Calculations on MgV2O2F8 [C2/m] with r2SCAN+rVV10 yield an exfoliation energy (E_exf) of 10.2 meV/Å^2, an exfoliation energy of 21 meV/atom, an ionization potential (IP) of the isolated layer of 10.23 eV, a single-layer electron affinity of 6.40 eV and an out-of-plane distance between a layer's outermost nuclei of 6.04 angstrom.
With r2SCAN+rVV10, we obtain for BSe [P-3m1] an exfoliation energy (E_exf) of 16.3 meV/Å^2, an exfoliation energy of 37 meV/atom, an exfoliation energy from a more stable stacking of 17.7 meV/Å^2 and an ionization potential (IP) of the isolated layer of 5.91 eV.
Calculations on Ce₂SiI₂ [P-3m1] with r2SCAN+rVV10 yield an exfoliation energy (E_exf) of 12.6 meV/Å^2, an exfoliation energy of 42 meV/atom, a Φ_monolayer of 4.53 eV and a net magnetisation M of the isolated layer of 2 μB per formula unit.
With r2SCAN+rVV10, we obtain for the bismuth scandium bromide BiScBr₆ [C2] an exfoliation energy (E_exf) of 10.9 meV/Å^2, an exfoliation energy of 57 meV/atom, an ionization potential (IP) of the isolated layer of 7.37 eV and a single-layer electron affinity of 3.86 eV.
Calculations on K(H₂SeO₃)(HSeO₃) [P2₁/c] with r2SCAN+rVV10 yield an exfoliation energy (E_exf) of 25.6 meV/Å^2, an exfoliation energy of 40 meV/atom, an ionization potential (IP) of the isolated layer of 7.45 eV and a single-layer electron affinity of 2.40 eV.
Calculations on BaSrPtGa [R3m] with r2SCAN+rVV10 yield an exfoliation energy (E_exf) of 35.0 meV/Å^2, an exfoliation energy of 149 meV/atom, an exfoliation energy from a more stable stacking of 35.7 meV/Å^2, a density of states D(E_F) of the free-standing layer of 1.00 per eV per atom and a ΔV_vac across the monolayer of 0.05 eV.
With r2SCAN+rVV10, we obtain for TiTe2 [P-3m1] an exfoliation energy (E_exf) of 22.2 meV/Å^2, an exfoliation energy of 92 meV/atom, a density of states D(E_F) of the free-standing layer of 0.44 per eV per atom, a Φ_monolayer of 4.95 eV and an out-of-plane distance between a layer's outermost nuclei of 3.43 angstrom.
Calculations on the Ba-Zn compound BaZn [P6₃/mmc] with r2SCAN+rVV10 yield an exfoliation energy (E_exf) of 27.2 meV/Å^2, an exfoliation energy of 127 meV/atom, a density of states D(E_F) of the free-standing layer of 0.46 per eV per atom, a Φ_monolayer of 2.40 eV and an out-of-plane distance between a layer's outermost nuclei of 4.07 angstrom.
Calculations on CuTe₂I [P2₁/c] with r2SCAN+rVV10 yield an exfoliation energy (E_exf) of 20.1 meV/Å^2, an exfoliation energy of 109 meV/atom and an ionization potential (IP) of the isolated layer of 5.31 eV.
Calculations on Ba2MgPt [R3m] with r2SCAN+rVV10 yield an exfoliation energy (E_exf) of 32.7 meV/Å^2, an exfoliation energy of 151 meV/atom, a density of states D(E_F) of the free-standing layer of 0.76 per eV per atom, a Φ_monolayer of 2.46 eV and an out-of-plane distance between a layer's outermost nuclei of 4.33 angstrom.
Calculations on the zirconium gallium telluride Zr₂GaTe [Cmcm] with r2SCAN+rVV10 yield an exfoliation energy (E_exf) of 31.6 meV/Å^2, an exfoliation energy of 58 meV/atom, a density of states D(E_F) of the free-standing layer of 0.31 per eV per atom, a Φ_monolayer of 3.94 eV and an out-of-plane distance between a layer's outermost nuclei of 9.36 angstrom.
Calculations on MnF4 [P21/c] with r2SCAN+U+rVV10 yield an exfoliation energy (E_exf) of 15.7 meV/Å^2, an exfoliation energy of 35 meV/atom, an ionization potential (IP) of the isolated layer of 10.56 eV and a single-layer electron affinity of 7.65 eV.
With r2SCAN+rVV10, we obtain for the rhodium sulfide RhS₄ [P2₁/c] an exfoliation energy (E_exf) of 20.9 meV/Å^2, an exfoliation energy of 63 meV/atom, an exfoliation energy from a more stable stacking of 25.2 meV/Å^2, a density of states D(E_F) of the free-standing layer of 0.53 per eV per atom and a Φ_monolayer of 5.92 eV.
Calculations on Mn(CO₃)₂ [R-3] with r2SCAN+U+rVV10 yield an exfoliation energy (E_exf) of 17.6 meV/Å^2, an exfoliation energy of 35 meV/atom, an exfoliation energy from a more stable stacking of 22.0 meV/Å^2 and an ionization potential (IP) of the isolated layer of 8.14 eV.
Calculations on the barium chromium carbide BaCrC [P4/nmm] with r2SCAN+rVV10 yield an exfoliation energy (E_exf) of 59.0 meV/Å^2, an exfoliation energy of 138 meV/atom, a density of states D(E_F) of the free-standing layer of 0.65 per eV per atom, a Φ_monolayer of 2.98 eV and a net magnetisation M of the isolated layer of 3.07 μB per formula unit.
With r2SCAN+rVV10, we obtain for the calcium bismuth sulfide CaBi₂S₄ [R-3m] an exfoliation energy (E_exf) of 16.9 meV/Å^2, an exfoliation energy of 34 meV/atom and an ionization potential (IP) of the isolated layer of 6.76 eV.
Calculations on Ca2FeO3Br [P4/nmm] with r2SCAN+U+rVV10 yield an exfoliation energy (E_exf) of 18.4 meV/Å^2, an exfoliation energy of 19 meV/atom, an ionization potential (IP) of the isolated layer of 6.66 eV and a single-layer electron affinity of 3.84 eV.
Calculations on CoSb₂F₁₂ [P-1] with r2SCAN+U+rVV10 yield an exfoliation energy (E_exf) of 18.3 meV/Å^2, an exfoliation energy of 29 meV/atom, an ionization potential (IP) of the isolated layer of 9.60 eV and a single-layer electron affinity of 5.64 eV.
Calculations on Pb₂CdO₂F₂ [C2/m] with r2SCAN+rVV10 yield an exfoliation energy (E_exf) of 27.9 meV/Å^2, an exfoliation energy of 93 meV/atom, an ionization potential (IP) of the isolated layer of 5.99 eV and a single-layer electron affinity of 2.10 eV.
With r2SCAN+rVV10, we obtain for NiCoTe2 [Ibam] an exfoliation energy (E_exf) of 30.2 meV/Å^2, an exfoliation energy of 105 meV/atom, a density of states D(E_F) of the free-standing layer of 0.61 per eV per atom, a Φ_monolayer of 4.65 eV and a net magnetisation M of the isolated layer of 2.59 μB per formula unit.
Calculations on the Ba-Cu-Au compound Ba₂CuAu [R3m] with r2SCAN+rVV10 yield an exfoliation energy (E_exf) of 37.8 meV/Å^2, an exfoliation energy of 172 meV/atom, a density of states D(E_F) of the free-standing layer of 0.98 per eV per atom, a Φ_monolayer of 2.74 eV and an out-of-plane distance between a layer's outermost nuclei of 4.09 angstrom.
With r2SCAN+rVV10, we obtain for CaSb₂Te₄ [R-3m] an exfoliation energy (E_exf) of 18.9 meV/Å^2, an exfoliation energy of 44 meV/atom and an ionization potential (IP) of the isolated layer of 5.28 eV.
With r2SCAN+rVV10, we obtain for Zr3TaS8 [R-3m] an exfoliation energy (E_exf) of 18.5 meV/Å^2, an exfoliation energy of 69 meV/atom, an exfoliation energy from a more stable stacking of 20.0 meV/Å^2, a density of states D(E_F) of the free-standing layer of 0.45 per eV per atom and a Φ_monolayer of 5.35 eV.
Calculations on SrBiS2F [P4/nmm] with r2SCAN+rVV10 yield an exfoliation energy (E_exf) of 34.4 meV/Å^2, an exfoliation energy of 56 meV/atom, an ionization potential (IP) of the isolated layer of 5.30 eV and a single-layer electron affinity of 4.17 eV.
Calculations on NiS₂O₆ [R3] with r2SCAN+U+rVV10 yield an exfoliation energy (E_exf) of 15.6 meV/Å^2, an exfoliation energy of 36 meV/atom, an ionization potential (IP) of the isolated layer of 8.62 eV and a single-layer electron affinity of 4.74 eV.
Calculations on the nickel gallium telluride Ni₅GaTe₂ [I4/mmm] with r2SCAN+rVV10 yield an exfoliation energy (E_exf) of 26.7 meV/Å^2, an exfoliation energy of 44 meV/atom, a density of states D(E_F) of the free-standing layer of 0.35 per eV per atom, a Φ_monolayer of 4.42 eV and an out-of-plane distance between a layer's outermost nuclei of 6.83 angstrom.
With r2SCAN+rVV10, we obtain for the Ba-Pt compound Ba₂Pt [R-3m] an exfoliation energy (E_exf) of 32.3 meV/Å^2, an exfoliation energy of 193 meV/atom, a density of states D(E_F) of the free-standing layer of 1.20 per eV per atom, a Φ_monolayer of 2.47 eV and an out-of-plane distance between a layer's outermost nuclei of 3.28 angstrom.
With r2SCAN+rVV10, we obtain for NiTeSe [P3m1] an exfoliation energy (E_exf) of 38.8 meV/Å^2, an exfoliation energy of 154 meV/atom, a density of states D(E_F) of the free-standing layer of 0.57 per eV per atom, a ΔV_vac across the monolayer of 0.87 eV and an out-of-plane distance between a layer's outermost nuclei of 2.63 angstrom.
Calculations on the titanium telluride Ti₃Te₂ [I4/mmm] with r2SCAN+rVV10 yield an exfoliation energy (E_exf) of 26.8 meV/Å^2, an exfoliation energy of 66 meV/atom, a density of states D(E_F) of the free-standing layer of 0.60 per eV per atom, a Φ_monolayer of 4.13 eV and an out-of-plane distance between a layer's outermost nuclei of 5.66 angstrom.
With r2SCAN+rVV10, we obtain for BiSeBr [P6₃mc] an exfoliation energy (E_exf) of 14.6 meV/Å^2, an exfoliation energy of 72 meV/atom and a ΔV_vac across the monolayer of 0.35 eV.
With r2SCAN+rVV10, we obtain for the chromium titanium selenide CrTi₃Se₈ [R-3m] an exfoliation energy (E_exf) of 19.1 meV/Å^2, an exfoliation energy of 68 meV/atom, an exfoliation energy from a more stable stacking of 21.7 meV/Å^2, a density of states D(E_F) of the free-standing layer of 0.24 per eV per atom and a Φ_monolayer of 5.91 eV.
With r2SCAN+rVV10, we obtain for Sc₂PTe₂ [R-3m] an exfoliation energy (E_exf) of 21.8 meV/Å^2, an exfoliation energy of 55 meV/atom, a density of states D(E_F) of the free-standing layer of 0.44 per eV per atom, a Φ_monolayer of 5.69 eV and an out-of-plane distance between a layer's outermost nuclei of 6.89 angstrom.